Computed values

Ni2PSe (#187) / DFT-PBE / bulk modulus 134 GPa
KBaSb (#216) / DFT-HSE06 / calculated least direct gap 1.95 eV
HSi2O3Cl (P3) / r²SCAN+rVV10 / energy of formation -2.19 eV/atom
Cu2MgO4 (Fd-3m) / DFT-r2SCAN / largest atomic moment 1.04 μB / magnetisation 0.65 T / lead of parallel spins over the best other order 9 meV per magnetic atom
PdGeTeO6 (#149) / DFT-r2SCAN / energy above competing phases 30 meV/atom
LiPt2O4 (C2/c) / DFT-r2SCAN / volume 12.3 Å³/atom
Li2CuHfO4 (I-4m2) / DFT-r2SCAN / calculated least direct gap 0.62 eV
Rb3AcBr6 (#14) / r²SCAN+rVV10 / volume 40.8 Å³/atom